1. amorphous Ta2O5 with 4.7 OH per nm², reaction C4H10O3P* + H2O → BuPO3H2 + OH* at a full inhibitor layer of butylphosphonic acid (bound by BuPO3H2 + OH* → PC4H10O3* + H2O; 4.7 per nm²), 1.27 nm² cell, gas at 10 Pa: transition-state theory on rev-vdW-DF2//r²SCAN+rVV10 (remark: r2SCAN+rVV10 missed its lab check on layers' densities and losses; a higher saddle may lie on the way; no saddle was found; one patch of a glass that a learned potential made; the barrier from the intact adsorbed state is unknown; the loss may only thin the layer; the reference surface relaxed to a lower form; the slab has a lower form) log10 of the net rate per site in s⁻¹ at 150 °C, ignoring competing reactions -4.7, log10 of the net rate per site in s⁻¹ at 250 °C, ignoring competing reactions -2.0, log10 of the net rate per site in s⁻¹ at 350 °C, ignoring competing reactions -0.1, log10 of the net rate per site in s⁻¹ at 450 °C, ignoring competing reactions 1.2
2. InP (F-43m) with C replacing 3.12% of the P atoms (6.1×10²⁰ cm⁻³), ordered neutral dopants, r2SCAN+rVV10 lattice parameters of the pristine host, spin-orbit coupling neglected: HSE06 on r²SCAN geometries (remark: this method missed its lab check) computed Δ(EC − EV) on doping for the host-like band edges -0.124 eV
3. the reaction CHCHCHCHC* + O* → CCHCHCHC* + OH* on Ru(10-11): harmonic transition-state theory on RPBE//rev-vdW-DF2 log10 of the forward reaction rate per site in s⁻¹ at unit coverages and 200 °C -0.2, log10 of the forward reaction rate per site in s⁻¹ at unit coverages and 300 °C 2.1, log10 of the forward reaction rate per site in s⁻¹ at unit coverages and 400 °C 3.8, log10 kb (s⁻¹ per site, unit coverages) at 300 °C 4.2
4. amorphous 10:1:1 indium-gallium-zinc oxide, O atom (neighbours Zn at 1.88 Å (which has 3 O), In at 2.10 Å (5 O), In at 2.17 Å (6 O); 2.61 Å from the defect) at interstitial H (charge -1; as H on metal; nearest metals In at 1.8 Å, In at 2.0 Å, Ga at 3.2 Å, In at 3.3 Å and Zn at 3.5 Å): HSE06 ΔSCF on r²SCAN geometries (remark: not checked against measurements; a learned potential made the glass; usually not the lowest form at this charge; without the cell's charged background, about 0.2 eV higher per unit of positive charge) O 1s chemical shift in binding energy, referenced to the average of all O sites in the defect-free film -0.64 eV
5. the gas-phase reaction ZrF3Cl → ZrF3 + Cl: ωB97M-V//PBE0-D3(BJ) (remark: not checked against measurements) bond dissociation enthalpy at 298 K 495.5 kJ/mol, free energy change ΔG for the reaction at 298 K, 1 bar 456 kJ/mol, free energy change ΔG for the reaction at 500 K, 1 bar 430 kJ/mol, free energy change ΔG for the reaction at 700 K, 1 bar 404 kJ/mol
6. the gas-phase dissociative electron attachment e⁻ + Nb(O)H → NbO⁻ + H: CCSD(T)//ωB97X-D3(BJ) (remark: not checked against measurements; some of this molecule's thresholds have a large triples correction) minimum energy thermochemically required for the reaction at 0 K 1.44 eV
7. gaseous AsS2, name: arsenic disulfide: PBE0-D3(BJ)//ωB97X-D3(BJ) (remark: not checked against measurements) IP_vert 9.28 eV, adiabatic ionization potential with rearrangement of the cation 7.94 eV, electron affinity at the fixed neutral geometry 2.86 eV, EA (adiabatic) 3.21 eV, vertical detachment energy (VDE) of the anion 3.36 eV
8. bimolecular gas-phase exchange Rh(CH2CHCH2)(CO)2 + SiH2Cl2 → RhCl(CO)2 + SiH2ClCH2CHCH2: ωB97M-V//ωB97X-D3(BJ) quantum tunnelling correction factor at 100 °C from the Eckart model for the highest transition state 1, quantum tunnelling correction factor at 200 °C from the Eckart model for the highest transition state 1, quantum tunnelling correction factor at 300 °C from the Eckart model for the highest transition state 1, quantum tunnelling correction factor at 400 °C from the Eckart model for the highest transition state 1